| crystal | system | theory | remark | result |
|---|---|---|---|---|
| p(2×1)-O/W(110) (0.5 ML, threefold hollow) | surface W atom (bonded to 2 O and 10 W, and to O of the adsorbate; 1.1 Å below the adsorbate-free surface's top heavy atom) beside the adsorbed product of the step H2O → OH* + H* (H2O dissociates at a bond to H), surface concentration Γ = 0.88 nm⁻² | r2SCAN on r2SCAN+rVV10 geometries | the product may have lower forms | Bader charge on W in the ground state 0.83 e; W Bader charge (core-hole state, incl. hole charge) 0.29 e |
| an extra W atom in amorphous LaAlO3 | charge +4, mean over cells | DFT-r2SCAN | a learned potential made the glass | Bader charge of tungsten (W) at the saddle point of the diffusion hop 2.08 e; M_tot (migration transition state) 1 μ_B; nearest-neighbor distance of W at the transition state of migration 1.77 Å; E_strain(TS) of the amorphous host, migration 13.39 eV |
| added W atom in organosilicate glass (SiCOH), methyl-to-silicon ratio 2:3 | q = 0 e, averaged over the simulation cells | DFT-r2SCAN | the glass is a bond-switching model; an electronic state is unsure; a saddle is unconfirmed; charge or spin leaves the guest in some cells | Bader charge of tungsten (W) at the saddle point of the diffusion hop 1.31 e; M_tot (migration transition state) 1.5 μ_B; nearest-neighbor distance of W at the transition state of migration 1.69 Å; E_strain(TS) of the amorphous host, migration 12.88 eV |
| added W atom in a-GeSe | q = +1, ensemble mean over amorphous models, lowest-energy site in each | DFT-r2SCAN | a learned potential made the glass | Bader charge of W 1.01 e; net magnetic moment (spin) 1 μ_B |